Computed values

N_O in low-density a-InGaZnO4 (4.75 g/cm³), at an O site originally bonded to Ga at 1.83 Å, In at 2.10 Å, In at 2.21 Å by DD-PBE0 (remark: a learned potential made the glass; not checked against measurements, and a related check on crystals missed; a single hole may be bound too weakly; one site in one model) => effective correlation energy U 1.42 eV